Rb2AsPS4 (P1) was studied in rev-vdW-DF2 (remark: doubtful: it includes the strain energy of another functional's geometry), where its alloy formation enthalpy from the Cc parent compounds RbAsS₂ and RbPS₂ equals -2.855 meV per atom.